We ran r2SCAN+rVV10 on Rb2CaCdSb2 [Ibam] and found that its occupation n_5p per Sb atom is 4.8 and its normalized first moment of the occupied Sb 5p projected density of states about the VBM is -0.98 eV.
When Y2Pt3P [Fmmm] is calculated with DFT (r2SCAN), the energy width ΔE of the hyperbolic window is 0.00 eV and the mean imaginary dielectric constant ε₂ due to interband transitions at wavelengths of 800 to 2500 nm is 44.
We ran DFT (r2SCAN) on Sc2IrSn [P4/mmm] and found that its calculated E_g (with SOC) is 0.00 eV.
We ran DFT (r2SCAN) on La3Zn2As6 [C2/m] and found that its average Bader charge of La is 1.63 e, its average Bader charge of Zn is 0.44 e and its average Bader charge of As is -0.96 e.
We ran r2SCAN + spin-orbit coupling on NaIn(IO3)4 [P2_1/c] and found that its spin splitting of the valence band is 0.00 meV, its spin-splitting coefficient α_VB is 0.00 eV Å, its CB spin splitting is 0.00 meV and its conduction band spin splitting parameter α_c is 0.00 eV Å.
When AgCo4Se8 [F-43m] is calculated with DFT (r2SCAN), the unscreened plasma energy of the conduction electrons is 2.57 eV, the lowest plasmon excitation energy is 20.04 eV, the solar absorptance of an opaque sample is 54 %, the visible light transmittance of a 10 nm film is 33 % and the mean imaginary dielectric constant ε₂ due to interband transitions at wavelengths of 800 to 2500 nm is 22.
We ran r2SCAN+U on Ca2Mn(AsO4)2·2H2O [P2_1/c] and found that its G-modulus is 37.9 GPa, its Young's modulus E is 97.6 GPa, its Poisson's ratio ν is 0.29, its volumetric mass density is 3.62 g cm⁻³, its bulk modulus (K) is 75.7 GPa and its elastic anisotropy index Aᵁ is 0.36. As measured, Ca2Mn(AsO4)2·2H2O (P21/c) has a density of 3.67 g/cm³ (brandtite).
When C16H38N4O4 [P-1] is calculated with r2SCAN+rVV10, the shortest H–O bond length is 0.98 Å, the shortest H–N bond length is 1.01 Å, the shortest C–H bond length is 1.09 Å and the shortest C–O bond length is 1.27 Å.
When YZnPO [R-3m] is calculated with DFT (r2SCAN), the bulk modulus B is 108 GPa.
We ran DFT (r2SCAN) on CrMn2Pd9 [P4/mmm] and found that its partial DOS of Cr 3d states at E_F per eV and Cr atom is 1.32, its partial DOS of Mn 3d states at E_F per eV and Mn atom is 0.15 and its partial DOS of Pd 4d states at E_F per eV and Pd atom is 0.94.
When Ba3Sc2O5F2 [I4/mmm] is calculated with DFT (r2SCAN), the ratio of bulk to shear moduli (K/G) is 2.16, the longitudinal speed of sound is 5.47 km/s, the shear sound velocity is 2.93 km/s, the v_m is 3.27 km/s, the θ_D is 387 K and the minimal lattice thermal conductivity (k_min) is 0.99 W/m-K.
We ran DFT (r2SCAN) on ZnMn2Se4 [Fd-3m] and found that its quadrupole asymmetry parameter for selenium is 0.00.
We ran r2SCAN+U on Rb4K2Fe2O5 [C2/m] and found that its m_h at 15° to the (100) plane normal is 27 mₑ.
When NiIrSn2 [Pnnm] is calculated with DFT (r2SCAN), the maximum ρλ over the transport axes is 19.7 ×10⁻¹⁶ Ω m².
When Ra2Cu2O3 [C2/m] is calculated with hybrid DFT (HSE06), the calculated E_g is 3.09 eV.
When ScMg2In [Cmcm] is calculated with DFT (r2SCAN), the energy width ΔE of the hyperbolic window is 0.00 eV and the mean imaginary dielectric constant ε₂ due to interband transitions at wavelengths of 800 to 2500 nm is 30.